Within GGA-PBEsol, Nb3W3PtAl (R3) is found to have a volume of 16.1 Å³ per atom.